| compound | space group | theory | result |
|---|---|---|---|
| trigonal WTa2CN2 | P3m1, trigonal | r²SCAN | total magnetic moment per atom 0.0 μB/atom |
| tetragonal PbZnP8 | P4/nmm, tetragonal | r²SCAN | formation energy -0.1 eV per atom |